Simulation summary

Calculations on GeO$_2$Sn (space group P2$_1$/m) with PBEsol yield a mean bond length between the Ge site and its 4 nearest neighbours of 2.059 Å.
With PBEsol, we obtain for GeS$_6$Zn$_4$ (space group Cc) a mean bond length between the Ge site and its 4 nearest neighbours of 2.172 Å.
With PBEsol, we obtain for GeO$_4$Si (space group P$\bar{4}$m2) (at 5 GPa) (remark: doubtful) a mean bond length between the Ge site and its 4 nearest neighbours of 1.758 Å.
Calculations on C$_5$Ge$_3$Pb$_2$ (space group C2) with PBE yield a mean bond length between the Ge site and its 4 nearest neighbours of 2.015 Å.
Calculations on CGe$_2$N$_4$ (space group Aea2) (on the lattice of Si2CN4) with PBEsol (remark: doubtful) yield a mean bond length between the Ge site and its 4 nearest neighbours of 1.831 Å.
Calculations on GeSn$_7$ (space group Cm) with r2SCAN yield a mean bond length between the Ge site and its 4 nearest neighbours of 2.713 Å.
Calculations on GeO$_6$Si$_2$ (space group C222) with PBE (remark: doubtful) yield a mean bond length between the Ge site and its 4 nearest neighbours of 1.744 Å.
Calculations on Zn3GeSSe2Te (space group Pm) with PBE yield a mean bond length between the Ge site and its 4 nearest neighbours of 2.731 Å.
With PBEsol, we obtain for GeMgO$_4$Zn$_2$ (space group Pm) a mean bond length between the Ge site and its 4 nearest neighbours of 2.060 Å.
Calculations on GeSi$_2$ (space group C2/m) with PBE yield a mean bond length between the Ge site and its 4 nearest neighbours of 2.442 Å.
Calculations on SiGe (space group Cm) with PBE yield a mean bond length between the Ge site and its 4 nearest neighbours of 2.440 Å.
With PBEsol, we obtain for Ge$_2$O$_6$Sn (space group C2) a mean bond length between the Ge site and its 4 nearest neighbours of 1.759 Å.
With r2SCAN, we obtain for C$_8$GeSi$_7$ (space group Pm) a mean bond length between the Ge site and its 4 nearest neighbours of 1.947 Å.
Calculations on GeHf$_2$O$_8$Si (space group I$\bar{4}$m2) with PBEsol (remark: doubtful) yield a mean bond length between the Ge site and its 4 nearest neighbours of 1.739 Å.
Calculations on GeSi3C4 (space group Cm) with PBEsol yield a mean bond length between the Ge site and its 4 nearest neighbours of 1.952 Å.